Calculated properties

r2SCAN+D3(BJ) gives Sn3GeS4Se4 in P222 an atomic volume of 30.3 Å^3/atom.
DFT (PBEsol) gives the Sc-Ni-Pt compound ScNi4Pt in Cmmm an atomic volume of 13.2 Å^3/atom.
DFT-LDA gives lanthanum iron platinum boride (LaFePtB2) in F222 an atomic volume of 14.0 Å^3/atom.
rVV10 gives AsP in C2/m an atomic volume of 22.2 Å^3/atom.
DFT (PBEsol) predicts that cesium gold carbide (CsAuC2) in C2/m (remark: doubtful: it relaxed to a cell whose proportions differ from the given one's by over 8%) has an atomic volume of 29.0 Å^3/atom.
DFT (PBEsol) predicts that CrFeCo4 in P-1 (remark: doubtful) has an atomic volume of 10.2 Å^3/atom.
MACE-MPA-0 (machine-learned potential) gives the Pd-Pb-Bi compound Pd5PbBi in P4/mmm an atomic volume of 19.1 Å^3/atom.
SevenNet-0 (machine-learned potential) predicts that barium lead sulfide (BaPb3S4) in P4/mmm has an atomic volume of 28.9 Å^3/atom.
SevenNet-l3i5 (machine-learned potential) gives Sr2TaNbO6 in Fm-3m an atomic volume of 13.6 Å^3/atom.
DFT-LDA predicts that calcium palladium oxide (CaPdO3) in Cmcm has an atomic volume of 10.7 Å^3/atom.
N12 predicts that barium strontium oxide (Ba3SrO3) in R3m has an atomic volume of 29.7 Å^3/atom.
r2SCAN+D3(BJ) gives Pt2AgGe in C2/m an atomic volume of 15.7 Å^3/atom.